pathway for SiH(CH₃) insertion into the H₃C-SnH₃ bond / ωB97M-V (Psi4) / barrier to insertion: 23.18 kJ/mol